We ran r2SCAN on Ni2RuInB (P4/mmm) and found that its states at the Fermi level is 0.20 per eV per atom.
We ran r2SCAN on LiZnBO3 (P-1) and found that its distance to the next valence band is 0.09 eV.
When DyH2 (Fm-3m) is calculated with r2SCAN, the electrons per atom (filled shells, Dy 5d) is 2.1, the band centre from the Fermi level (filled shells, Dy 5d) is -3.20 eV, the electrons per atom (filled shells, H 1s) is 1.2 and the band centre from the Fermi level (filled shells, H 1s) is -5.06 eV.
We ran r2SCAN on CsEu(SO4)2 (P-3) and found that its mean Bader basin volume (Cs) is 37.0 Å³, its mean Bader basin volume (Eu) is 15.8 Å³, its mean Bader basin volume (S) is 3.6 Å³ and its mean Bader basin volume (O) is 18.0 Å³.